Crystal; Symmetry; System; Method; Remark; Result
ZnO; -; complex formed by silicon replacing zinc and magnesium replacing zinc (Si_Zn–Mg_Zn); PBE0; -; pairing energy (Mg_Zn⁰ + Si_Zn²⁺ ⇌ (Mg_Zn–Si_Zn)²⁺, isolated defects minus complex) -0.01 eV
bixbyite In2O3; Ia-3; N on O's site next to Ti on In's site; hybrid DFT (HSE06); "N_O–Ti_In(+5) may not be converged; N_O(+5) may not be converged"; pairing energy (Fermi level at the host's own trapped hole's level, isolated defects minus complex) -1.23 eV